With r2SCAN, we obtain for ZrNb₃ (Immm, #71) a states at the Fermi level of 1.52 per eV per atom.
With r2SCAN, we obtain for TaNb₃Ir₄ (Pmma, #51) an interband ε2 (0.5 eV) of 84, an interband ε2 (0.75 eV) of 56, an interband ε2 (1 eV) of 42, an interband ε2 (1.25 eV) of 31, an interband ε2 (1.5 eV) of 24 and an interband ε2 (2 eV) of 23.
Calculations on Sr₂Cu₄SbAs₃ (P4̄m2, #115) with r2SCAN yield a unscreened plasma energy of free electrons of 4.51 eV, a least unscreened plasma energy over polarisations of 1.90 eV, a lowest plasmon of 14.17 eV, a sunlight absorbed by an opaque piece of 50 %, a daylight through a 10 nm film of 46 % and a width of hyperbolic range of 0.67 eV.
With r2SCAN, we obtain for LaRuGe₂ (P2₁/m, #11) an elastic constant (C46) of -2.8 GPa.
Calculations on K₃Ca₂PaSe₆ (C2/m, #12) with r2SCAN+rVV10 shifted to the HSE06 gap yield a refractive index at 589 nm (perpendicular to the ab plane) of 2.23, a refractive index at 589 nm (along b) of 2.34 and a refractive index at 589 nm (along a) of 2.34.
With r2SCAN, we obtain for Rb2NaRh3F12 (R-3m) a r2SCAN gap without the coupling of 1.57 eV.
With r2SCAN, we obtain for Pd₂Zn₆Al (C2/m, #12) a shear modulus of 35.3 GPa, a Young's modulus of 95.3 GPa, a Poisson ratio of 0.35, a density of 8.03 g/cm³, a hydrostatic bulk modulus of 106 GPa and a universal anisotropy index of 2.2.
With r2SCAN, we obtain for Ba₂Ca₃Al₅Sn (P6̄m2, #187) an absorption of a small sphere in water (400 to 700 nm) of 18 μm²/μm³ and an absorption of a small sphere in water (700 to 1350 nm) of 5.0 μm²/μm³.